DFT results

1. the reaction 4 Al(CH3)3(g) + RhCl3(g) → RhAl(s) + 3 Al(CH3)2Cl(g) + 6 CH3(g): ωB97M(2) with measured sublimation enthalpies and rev-vdW-DF2's formation energy of the solid (remark: the same calculation in ωB97M-V missed its lab check) Δ_rH(298 K) 1.39 eV
2. amorphous In-Ga-Zn oxide (In:Ga:Zn = 10:1:1), In atom (bonded to 6 O; to 5 O without the defect; 2.68 Å from the defect) at interstitial H (charge -1; as a hydroxyl; nearest metals Zn at 2.5 Å, In at 2.6 Å, In at 2.7 Å, In at 3.4 Å and In at 3.6 Å): LAK on r2SCAN geometries (remark: such values missed their lab check, which had only other elements; a learned potential made the glass; it may ionize in a larger cell; metals trap two of the electrons, and in HSE06 such forms are almost never as stable as charge +1; includes a lasting rearrangement of the glass) ¹¹⁵In quadrupole coupling C_Q (eQV_zz/h) -295 MHz
3. bare Al(111) slab, surface Al atom (bonded to 9 Al, and to C of the adsorbate; 0.2 Å above the adsorbate-free surface's top heavy atom) beside intact adsorbed acetic acid, surface coverage 0.91 nm⁻²: r2SCAN on r2SCAN+rVV10 geometries ground-state QTAIM charge of Al 0.67 e, final-state Bader charge of Al, including the core-hole charge -0.69 e
4. isolated neutral N–Na diatomic system, lowest-lying state found, measured from the free-atom dissociation limit: scalar-relativistic CCSD(T) (remark: not checked against measurements) interaction energy ΔE_int at 0.07 Å 10038.3 eV, interaction energy ΔE_int at 0.1 Å 5971.5 eV, interaction energy ΔE_int at 0.125 Å 4188.2 eV, interaction energy ΔE_int at 0.15 Å 3081.2 eV, interaction energy ΔE_int at 0.2 Å 1859.2 eV, interaction energy ΔE_int at 0.25 Å 1230.1 eV
5. *SiHCl → *SiCl + *H over W(110): optB88-vdW//rev-vdW-DF2 (remark: not checked against measurements) surface reaction energy ΔE, each adsorbate in its own cell -0.48 eV
6. monoclinic HfO2 (P21/c), C on O's site next to Ti on Hf's site, in its lowest form at each charge: DD-r2SCAN (remark: not checked against measurements) relaxation volume at charge -2, Fermi level at the top of the valence band 4.7 Å3, relaxation volume of the defect with charge -2, electron chemical potential at the CBM 2.2 Å3, strain derivative of the defect formation energy, dE_f/dε, for biaxial tension in the (001) plane, q = -2, E_F at the VBM -30 meV/%, strain derivative of the defect formation energy under uniaxial tension along [100], charge state -2, Fermi level at the VBM -104 meV/%
7. a-In-Ga-O (cation ratio In:Ga = 1:1), O atom (bonded to 3 Ga at 1.83 to 1.88 Å), quenched sample no. 2, free of defects: r2SCAN with semicore states (remark: such values missed their lab check; a learned potential made the glass) electric quadrupole coupling constant C_Q of the O-17 nucleus 5.99 MHz
8. Mn2(CO)10 adsorbed on bare Cu(111), coverage 0.67 per nm², reacted: split into 2 × MnC5O5 (on Cu), 1 Mn-Mn bond opened: vdW-DF2 (remark: the same calculation in r2SCAN+rVV10 missed its lab check; other products may be lower) energy of reactive adsorption from the gas phase, negative for exothermic adsorption -0.67 eV
9. an extra O atom in amorphous Ta4N, in one cell, at the most stable site, with nearby atoms Ta 2.02, Ta 2.05, Ta 2.09, Ta 2.14 Å away, without zero-point energy: RPBE on rescaled r2SCAN geometries (remark: not checked against measurements; a most stable site has a host atom moved to another place, and a lower one may have been missed; a learned potential made the glass) solution energy E_s per dissolved atom at the energetically preferred site, from O2 gas (spin S = 1) -3.67 eV
10. gaseous Fe(CO)4(SMe2): PBE0-D3(BJ) shortest center-to-ligand Fe-C distance 1.760 Å, d_max(Fe-C), center to ligand 1.774 Å, central-atom-to-ligand Fe-S distance 2.276 Å, IAO charge on the central Fe 0.47 e, central-atom Fe charge from Bader charge analysis 0.70 e
11. gas-phase dissociative electron attachment e⁻ + BMe3(NH3) → BMe2(NH3)⁻ (as loosely held pieces) + CH3: CCSD(T)//ωB97X-D3(BJ) (remark: not checked against measurements) thermochemical threshold at 0 K 4.53 eV
12. SiO2 on Si(001) under 1.5% biaxial tension, Si dangling bond (backed by three Si, a model of the Pb1 centre) near the interface, at a depth of 1.1 Å in the Si from interface 1: HSE (remark: one site in one model) net spin moment of the cell at charge 0 1 Bohr magnetons, nearest-neighbor distance of the Si atom, to Si, charge state 0 2.332 Å, net atomic charge on the Si atom from IAO population analysis, charge state 0 -0.12 e, max. Hirshfeld spin per atom (Si, q = 0) 0.57 Bohr magnetons